iron monoboride (FeB) in Pnma, (001) slab, film 7.9 angstroms in thickness by optB88-vdW -> density of states within about 0.2 eV of the Fermi level 0.643 states/eV per atom, spin polarisation near the Fermi level -43.19 %, largest spin moment on one atom 1.814 μB